According to HSE06-D3(BJ)//r²SCAN+rVV10 with a CCSD(T) cluster correction, the etch step (*Si)3Si• + COF2(g) → (*Si)3SiF + COF(g) (the dangling bond taking F from COF2) on Si(111) with one F bonded to every outermost Si atom (1.15 nm² surface cell) (remark: not checked against measurements) has an initial-state adsorption energy E_ads (negative values indicate binding) of -0.23 eV, a ΔE (separated reactants → separated products) of -0.47 eV, an energy of the adsorbed product state with respect to the separated reactants of -0.59 eV and a desorption energy (E_des) of the gas-phase product of 0.12 eV.